Br2Yb (Pbcn), T = 300 K
functional: r2SCAN+rVV10
percentage ratio of third-order to harmonic forces under classical thermal sampling: 26
four-phonon scattering as a percentage of all scattering of heat-carrying phonons: 17
off-diagonal contribution to lattice thermal conductivity in percent: 15

Ba2TeSe (R-3m), at 600 K
functional: r2SCAN+rVV10
percentage ratio of third-order to harmonic forces under classical thermal sampling: 28
four-phonon scattering as a percentage of all scattering of heat-carrying phonons: 23
off-diagonal contribution to lattice thermal conductivity in percent: 4

tetragonal AgGaS2, T = 300 K
functional: r2SCAN meta-GGA
percentage ratio of third-order to harmonic forces under classical thermal sampling: 21
four-phonon scattering as a percentage of all scattering of heat-carrying phonons: 32
off-diagonal contribution to lattice thermal conductivity in percent: 11

MgHgTe2 (R3m), at 300 K
functional: r2SCAN+rVV10
percentage ratio of third-order to harmonic forces under classical thermal sampling: 27
four-phonon scattering as a percentage of all scattering of heat-carrying phonons: 35
off-diagonal contribution to lattice thermal conductivity in percent: 5